With LDA+U, we obtain for Fe$_3$GeO$_4$ (I$\bar{4}$2m) (P = 6 GPa) (remark: not the ground state) a density of states within about 0.2 eV of the Fermi level of 0.357 states/eV per atom, a spin polarisation near the Fermi level of -100 % and a largest spin moment on one atom of 3.837 μB.